compound  symmetry  system  theory  calculated E$_g$ [eV]  measured
V$_2$ZnN  P6$_3$/mmc, No. 194  -  hybrid DFT (HSE06)  0.00  -
NaSr$_2$LaSe$_4$  P2/m, No. 10  constrained to the NaSr$_2$LaS$_4$ lattice  RS-DDH+SOC  2.26  -
Cd$_4$Hg$_2$Se$_2$TeS$_3$  C2, No. 5  4 GPa  optB88-vdW  0.27  -
CsSrIrH$_6$  F-43m, No. 216  constrained to the CsBaIrH$_6$ lattice  DD-r²SCANH  5.58  -
8H-ZnS  P63mc  at 12 GPa  DFT-PBEsol  2.62  ZnS (8H, P63mc) at ambient pressure: band gap 3.83 eV
LiCdInSe3  Cm  +2.4% biaxial strain in the (001) plane  M05-2X  4.19  -
Sc$_2$TiN$_3$  I4/mmm, No. 139  -  rVV10  0.00  -
RuCu4  R-3m  -  PBEsol+DMFT  0.00  -